First-principles data

| crystal | symmetry | theory | net magnetization [Bohr magnetons per atom] |
|---|---|---|---|
| PbTe$_{2}$F$_{10}$ | P$\bar{4}$m2 | r2SCAN+rVV10 | 0.0 |
| Li$_{3}$C | R$\bar{3}$m | r2SCAN | 0.0 |
| CsAmCl$_{3}$ | P4/mbm | r2SCAN+rVV10 | 1.4 |
| Hf3B2C2 | R-3m | r2SCAN | 0.0 |
| Ba$_{4}$N$_{2}$Te | P2/m | r2SCAN+rVV10 | 0.0 |
| LiInSiTe4 | I-4 | r2SCAN+rVV10 | 0.0 |
| LiPbSeBr | P4/nmm | optB86b-vdW | 0.0 |
| RbBiF$_{6}$ | R$\bar{3}$ | r2SCAN | 0.0 |
| CaScO$_{2}$ | R$\bar{3}$m | r2SCAN | 0.0 |
| CaAu2Ge2 | P4/nmm | r2SCAN | 0.0 |
| KNa2Au3P2 | R-3m | optB86b-vdW | 0.0 |
| SrGa2I4 | I4/mmm | r2SCAN+rVV10 | 0.0 |
| CaHgBr$_{4}$ | C2/m | r2SCAN+rVV10 | 0.0 |
| AlBr$_{2}$O$_{4}$(ClO$_{2}$) | C2 | r2SCAN | 0.0 |
| NbNi$_{4}$Ga$_{4}$ | P6$_{3}$/mmc | r2SCAN | 0.0 |
| Ag$_{6}$SbAsS$_{6}$ | R3 | r2SCAN | 0.0 |